Calculated properties

r²SCAN+rVV10 gives the reaction O-SiHCl2* + H2O → O-SiCl2(OH)* + H2 (co-reactant's ligand exchange; following O-H* + SiHCl3 → O-SiHCl2* + HCl; the grafted Si is bonded to one O of the surface) on α-cristobalite SiO<sub>2</sub>(101) at a hydroxyl coverage of 4.9 nm⁻² (one OH per silanol Si) (simulation cell of area 1.63 nm²) a ZPE contribution to E<sub>a</sub> (from the adsorbed state) of -0.10 eV, a vibrational zero-point contribution to the saddle-point energy relative to the reactants at infinite separation of 0.01 eV, a ZPE correction to E<sub>ads</sub> (before reaction) of 0.11 eV and a ZPE contribution to ΔE<sub>rxn</sub> (separated products relative to separated reactants) of -0.13 eV.
HSE06 ΔSCF predicts that a Si atom (bonded to 1 H at 1.42 Å and 3 O at 1.61 to 1.66 Å; bonded to the added H; 1.1 Å into the amorphous SiO2 from the interface) at an O vacancy with added 2 H (charge 0; 0.3 Å into the amorphous SiO2 from the interface) in a stack of o-Hf<sub>0.5</sub>Zr<sub>0.5</sub>O<sub>2</sub>(100) on a-SiO<sub>2</sub> (remark: atoms' shifts narrowly missed their lab check; one small model of the interface; the alloy is an ordered stand-in; atoms move off their sites; the frozen core made Si's shifts 12% too large in test molecules) has a Si 2p XPS peak shift toward higher binding energy from the average position inside the amorphous SiO<sub>2</sub> before the defect is introduced of -0.53 eV.
HSE06 (relaxed in HSE06) gives interstitial O in non-crystalline In-Ga oxide of metal ratio In:Ga = 2:1 (site hosting a peroxide (O–O) dimer at q = 0, O neighbours In at 2.18, 2.23, 2.26 Å and O neighbours In at 2.17, 2.43, 2.56 Å) (remark: a learned potential made the glass; not checked against measurements, and a related check on crystals missed; the RPA puts such levels lower in energy; one site in one model) a (0/-2) defect level below the bottom of the conduction band of 1.04 eV.
HISS + transition-state theory with a kT/h prefactor predicts that the •Ge≡Ge3 defect near the GeO<sub>2</sub>/Ge(111) interface (1.0 Å into the Ge from interface 1, total charge 0, reaction: Ge• + H2 → Ge-H + H) (remark: one path at one site in one model; the released atom ends up bonded, not free; may include a change elsewhere in the stack; not checked against measurements) has a decadic logarithm of the ZPVE-corrected rate constant of the reverse reaction in s⁻¹ at 125 °C of -0.8 and a decadic logarithm of the ZPVE-corrected rate constant of the reverse reaction in s⁻¹ at 400 °C of 5.1.
B3LYP-D4/C-PCM predicts that the third transition state in the aqueous cleavage of the Si-O bond of Si(OSi(OH)3)2(OH)-OSi(OH)3 (a cluster model of SiO2) by water (helped by H3PO4) (3 further explicit waters, etchant at 1 mol/L, associative path; at this point: Si-O breaks) has a Si–O distance to the leaving group of 2.284 Å and an imaginary frequency magnitude of 125 cm⁻¹.
rev-vdW-DF2//r²SCAN+rVV10 predicts that the reaction H2O → OH* + H* (dissociative adsorption) on anatase TiO<sub>2</sub>(101) without adsorbates (simulation cell of area 1.16 nm²) (remark: r2SCAN+rVV10 missed its lab check on barriers) has an E(TS) − E(adsorbed reactants) of 0.56 eV, a barrier height measured from the separated reactants of -0.35 eV and a backward energy barrier of 0.17 eV.
r²SCAN gives an O atom (neighbours In at 2.05 Å (which has 4 O), In at 2.11 Å (6 O), In at 2.13 Å (4 O); 2.97 Å from the defect) at an O vacancy with one H 3.7 Å away (charge -1; as H on metal; the missing O was bonded to 2 In and 1 Ga; the metals nearest to the vacant site are In at 2.0 Å, In at 2.0 Å, In at 3.4 Å, In at 3.4 Å and In at 3.5 Å) in amorphous In-Ga oxide (In:Ga = 3:1) (remark: not checked against measurements; a learned potential made the glass; metals trap two of the electrons, and in HSE06 such forms are almost never as stable as charge +1; without the cell's charged background, about 0.2 eV higher per unit of positive charge; with the core hole its sign may differ) an O 1s binding energy shift in the initial-state approximation, relative to the O mean in the pristine film of -0.55 eV and a ΔE<sub>B</sub>(O 1s, initial state) with respect to the same site in the defect-free cell of -0.71 eV.
binary-encounter-Bethe (BEB) theory on G0W0 levels//ωB97X-D3(BJ) gives gaseous CF2ICF2I (name: tetrafluoro-1,2-diiodoethane) (remark: this method missed its lab check) a total electron-impact ionization cross section at the peak of 17.2 Å².
ωB97M-V//ωB97X-D3(BJ) gives the gas-phase abstraction Cu(Me-amd) + OH → Cu(CH3NC(CH2)NCH3) + H2O (Me-amd: N,N'-dimethylacetamidinate) (remark: this method missed its lab check on transition metals' reaction enthalpies) a molar reaction enthalpy Δ<sub>r</sub>H at T = 298 K of -85.0 kJ mol⁻¹, a reaction Gibbs energy Δ<sub>r</sub>G at 100 °C and 1 bar of -85.2 kJ mol⁻¹, a reaction Gibbs energy Δ<sub>r</sub>G at 200 °C and 1 bar of -85.6 kJ mol⁻¹, a reaction Gibbs energy Δ<sub>r</sub>G at 300 °C and 1 bar of -86.2 kJ mol⁻¹ and a reaction Gibbs energy Δ<sub>r</sub>G at 400 °C and 1 bar of -86.8 kJ mol⁻¹.
ωB97M-V/SMD//B3LYP-D4 with no outer waters gives the aqueous conversion of [Zn(C6H18N4)(H2O)2]²⁺ (distorted octahedral, singlet, ligand bound by 4 amine N) to [Zn(C6H18N4)]²⁺ (tetrahedral, singlet, ligand bound by 4 amine N) (balanced by liquid water; ligand, in any protonation state: triethylenetetramine) (remark: not checked against measurements) a ΔG⦵ at 25 °C of 1.6 kJ mol⁻¹.
r²SCAN + harmonic transition-state theory gives a regular O atom near the interface of nitrided SiO2 on the polar faces of 4H-SiC (1.5 Å into the amorphous SiO2 from interface 2, the C face, (000-1), of 4H-SiC against nitrided SiO2, total charge +1, reaction: H in a bond of the channel → H on the interface's O) (remark: one path at one site in one model; only H's modes are counted; no tunnelling; not checked against measurements) a hydrogen-to-deuterium isotope effect on the forward reaction rate at 125 °C of 3.2, a hydrogen-to-deuterium isotope effect on the forward reaction rate at 400 °C of 2.1, a deuterium kinetic isotope effect (k<sub>H</sub>/k<sub>D</sub>) for the backward reaction at 125 °C of 3.7 and a deuterium kinetic isotope effect (k<sub>H</sub>/k<sub>D</sub>) for the backward reaction at 400 °C of 2.3.
r²SCAN with HSE06 band edges gives a silver-on-aluminum substitution in ordered Ga<sub>0.75</sub>Al<sub>0.25</sub>P (space group P-43m, cubic) (ordered phase of the alloy) (remark: a charge may not be stable) a most positive stable charge of 1 e.
r²SCAN+rVV10//rev-vdW-DF2 predicts that the reaction Mo(CH2CHCH2)Cp(CO)2* + O* → Mo(CH2CHCH2)Cp(CO)* + CO2* on Mo(111) (remark: this method puts whole depositions too far uphill; an adsorbate's ring lies on the surface, and has nearly left its metal) has a ΔE<sub>rxn</sub> (species adsorbed separately) of 0.05 eV.
HISS gives F on O's site in amorphous Ga-Zn oxide (Ga:Zn = 1:5) (at an O site originally bonded to Ga at 1.80 Å, Zn at 1.89 Å, Zn at 1.98 Å) (remark: a learned potential made the glass; not checked against measurements; one site in one model) a Fermi level, counted upwards from the conduction band minimum, at which the ion takes two electrons and parts into a neutral O vacancy and a distant ion (charge +1) of 0.11 eV.
harmonic transition-state theory on r²SCAN+rVV10//rev-vdW-DF2 gives the reaction Al(N(CH3)2)3* → Al(N(CH3)2)2* + N(CH3)2* on Al/Cu-terminated θ-CuAl2(101) (remark: the same calculation in rev-vdW-DF2 missed its lab check on barriers) a log₁₀ of the forward rate constant k<sub>f</sub> (s⁻¹) at 200 °C of 8.0, a log₁₀ of the forward rate constant k<sub>f</sub> (s⁻¹) at 300 °C of 8.9, a log₁₀ of the forward rate constant k<sub>f</sub> (s⁻¹) at 400 °C of 9.5, a log₁₀(k_−1/s⁻¹), reverse step, per site with θ = 1 for each reacting adsorbate, T = 300 °C of 7.9 and a log10 of the fraction of gas-phase collisions with the surface that lead to reaction at 300 °C of 0.0.
RPBE-D3(0) on r²SCAN+rVV10 geometries gives one F atom on a free-standing h-BN sheet, one layer thick, with a 21.8° tilt boundary of pentagonal and heptagonal rings containing N–N bonds (relaxed defect asymmetric between its two sides, one designated the upper) (remark: r2SCAN+rVV10 missed the one such barrier measured; bonds of the sheet break open; partly strain, at r2SCAN+rVV10's lattice constant) a relative energy ΔE at the permeation TS (vs. free atom) of 1.10 eV, a permeation transition-state energy relative to ½ F<sub>2</sub> of 2.07 eV and a saddle-point energy for passage through the sheet, relative to the pristine-sheet adatom of 2.89 eV.
r²SCAN gives a nitrogen-on-sulfur substitution adjacent to a nitrogen-on-sulfur substitution in 2H-MoS<sub>2</sub> (space group P6<sub>3</sub>/mmc, hexagonal) (2H polytype, at the measured lattice, charge 0, D3h symmetry, atom: the other of the defect's two N, with 1 N and 3 Mo as neighbours) (remark: the structure may be metastable in r2SCAN) an on-site force constant along the stiffest axis (all other atoms fixed) of 21.0 eV/Å², an on-site force constant along the intermediate principal axis (all other atoms fixed) of 20.9 eV/Å² and a lowest eigenvalue of the single-atom Hessian (all other atoms frozen) of 17.9 eV/Å².
r²SCAN+rVV10 predicts that the reaction CH3* + H* → CH4(g) (recombinative desorption) at two neighbouring top atoms (C-CH3 and C-H) on otherwise H-terminated (111) face of diamond (simulation cell of area 0.88 nm²) has a transition-state shift in the cell's outward dipole with respect to the surface before the reaction step of -0.18 e Å and a change in slab dipole per cell along the outward normal from before to after the step, once any volatile product has left of -0.16 e Å.
HSE predicts that the •Si≡Si3 defect near the HfO<sub>2</sub>/Si(001) interface (0.6 Å into the Si from interface 1, the upper (001) face of Si against HfO2, total charge 0, reaction: Si-H + HF → Si-F + H2) (remark: one path at one site in one model; an end point may not be fully relaxed; the path dips below its end; not checked against measurements) has an E<sub>FS</sub> relative to isolated neutral passivated site + HF(g) of -0.12 eV.
r²SCAN gives a V_O–2H complex near the o-Hf<sub>0.5</sub>Zr<sub>0.5</sub>O<sub>2</sub>(100)/a-Al<sub>2</sub>O<sub>3</sub> interface (d<sub>int</sub> = 0.0 Å (in a-Al<sub>2</sub>O<sub>3</sub>, from interface #1)) (remark: one site in one model; not checked against measurements) an energy released on binding 2 free H atoms at constant charge +1 of 4.43 eV, an energy released on binding 2 free H atoms at constant charge 0 of 5.77 eV, an energy released on binding 2 free H atoms at constant charge -1 of 5.78 eV and a binding energy (positive if bound) relative to 2 free H atoms (Fermi level at the CBM of orthorhombic Hf0.5Zr0.5O2) of 5.77 eV.
G0W0@ωB97X-D3(BJ)//ωB97X-D3(BJ) predicts that gaseous Al(tBu)3 (name: tris(tert-butyl)aluminium) (remark: not checked against measurements) has a binding energy of occupied level 14, counted from the highest, with levels of like energy grouped of 22.0 eV and a binding energy of occupied level 15, counted from the highest, with levels of like energy grouped of 24.9 eV.
DD-PBE0 on HSE06 geometries predicts that a magnesium-on-aluminum substitution adjacent to a sulfur-on-nitrogen substitution in AlN (charge +1, spin 1/2, about Cs symmetry, nucleus: S with 3 Al at 2.19 to 2.22 Å and 1 Mg at 2.35 Å, part of the defect, 3.16 Å from the atom with the most spin) (remark: the sign means little, as η is near 1) has a quadrupole coupling constant (QCC) eQV_zz/h for sulfur-33 of -3.76 MHz.
HSEsol gives a lanthanum-on-aluminum substitution in alpha-Al<sub>2</sub>O<sub>3</sub> (lowest formation energy configuration for each q) (remark: the supercell may bias an open shell's anisotropy; not checked against measurements) a minimum eigenvalue of the elastic dipole tensor P(q = +2), electron chemical potential at the VBM (positive for a defect that expands the host) of 25.6 eV, a middle eigenvalue of the elastic dipole tensor, charge state +2, E<sub>F</sub> at the valence band maximum (positive for lattice expansion) of 31.1 eV and a highest elastic dipole principal value for the defect with charge +2, Fermi level at the top of the valence band (expansion positive) of 38.4 eV.
harmonic transition-state theory on rev-vdW-DF2 predicts that SiH<sub>2</sub>I<sub>2</sub>(ads) → SiH<sub>2</sub>I(ads) + I(ads) on NbSi<sub>2</sub>(10-12) (Si termination, Si precoverage 13.7 nm⁻²) (A = 1.53 nm²) (remark: this method missed its lab check on clean surfaces' barriers; the layer has a lower arrangement that the search missed) has a log₁₀ of the forward rate constant k<sub>f</sub> (s⁻¹) at 200 °C of 10.4, a log₁₀ of the forward rate constant k<sub>f</sub> (s⁻¹) at 300 °C of 10.7, a log₁₀ of the forward rate constant k<sub>f</sub> (s⁻¹) at 400 °C of 11.0 and a log10 of the fraction of gas-phase collisions with the surface that lead to reaction at 300 °C of -0.8.
HSE predicts that Hg on In's site in bixbyite In2O3 (space group Ia-3) (on the In site with 6 O neighbours at a mean 2.19 Å, net spin 1 μB at charge 0 and 0 μB at charge -1) (remark: such barriers missed their lab check, and real ones can be far lower) has a classical electron capture barrier at charge 0 from the configuration coordinate diagram of 0.01 eV and a nonradiative electron capture barrier in the Marcus approximation, charge state 0 before capture of 0.02 eV.
r²SCAN predicts that ZnO (P63mc) with Pb on 2.78% of the Zn sites (1.2×10²¹ cm⁻³) (periodic array of neutral dopants, at the undoped r2SCAN lattice, no spin-orbit coupling) (remark: not checked against measurements) has a v<sub>doped</sub>/v<sub>undoped</sub> (conduction band velocity, supercell folding corrected, at the filling level for one electron per dopant) of 0.93, a conduction-band unfolding weight at the nominal Fermi energy for one electron per impurity of 80 %, a Pb character of the conduction band at the Fermi level corresponding to one electron per dopant of 3.4 % and a pre-doping CB weight on the replaced atom at E<sub>F</sub> for 1 e⁻ per dopant of 1.2 %.
HSE06 on r²SCAN+rVV10 geometries predicts that sodium and aluminum co-doped ZnO, rocksalt phase, at 4.17% and 4.17% of the cation sites, respectively (cell and ions relaxed to zero stress, single Zn<sub>44</sub>Na<sub>2</sub>Al<sub>2</sub>O<sub>48</sub> SQS cell) (remark: the same calculation in r2SCAN+rVV10 missed its lab check) has an energy relative to the wurtzite phase of 230.1 meV per formula unit.
HSE predicts that an O vacancy near the interface of SiO2 on Si(111) (1.9 Å into the amorphous SiO2 from interface 1, at a site bonded to 2 Si, Fermi level at the VBM of Si, against O2 molecules) (remark: one site in one model; not checked against measurements) has a formation energy (q = 0) of 5.00 eV.
r²SCAN on r²SCAN+rVV10 geometries predicts that a W atom (in F5W; bonded to 5 F, and to O of the surface) of the adsorbed product of the step O-H* + WF6 → O-WF5* + HF on (110)-oriented GaAs whose outermost Ga atoms each carry one OH and whose outermost As atoms each carry one H (surface coverage 0.74 nm⁻²) (remark: the surface is metastable, as it has a lower form; the product may have lower forms; less sure, as electrons probably drifted into a level that the hole pulls down) has a Bader charge on W in the core-hole state, including the charge of the hole of 3.09 e and a Bader electrons gained by the adsorbate upon core-hole creation (overestimates the charge transfer) of 0.79.
r²SCAN predicts that a Zn atom (bonded to 4 O at 1.92 to 2.00 Å) (the lower in coupling of 2 such) in a-In-Zn-O (cation ratio In:Zn = 1:2) (no defects, quench #3) (remark: such values missed their lab check; a learned potential made the glass) has a ⁶⁷Zn quadrupolar coupling constant C_Q of -19.7 MHz and an asymmetry parameter η of the electric field gradient tensor of 0.26.
r²SCAN predicts that interstitial boron in Hf (space group P6<sub>3</sub>/mmc, hexagonal) (p(B<sub>2</sub>H<sub>6</sub>) = p(H<sub>2</sub>) = 1 bar, assuming no compound formation) (remark: this method missed its lab check on heats of solution; beyond the dilute limit, so only a formal value) has a log10 of the boron solubility (atoms per host atom) at 100 °C of 15.0, a log10 of the boron solubility (atoms per host atom) at 400 °C of 10.6 and a log10 of the boron solubility (atoms per host atom) at 800 °C of 8.7.
ωB97X-D3(BJ) predicts that the reactant complex of the gas-phase protolysis PtF6 + H2O2 → Pt(OOH)F5 + HF (triplet) has a Pt–F distance (bond broken in the reaction) of 2.01 Å, a Pt-F Mayer bond order (bond broken by the reaction) of 0.46, a H–O distance (bond broken in the reaction) of 1.16 Å, a H-O Mayer bond order (bond broken by the reaction) of 0.60, a Pt–O distance (bond formed in the reaction) of 3.67 Å and a Pt–O Mayer BO (bond made in the reaction) of 0.00.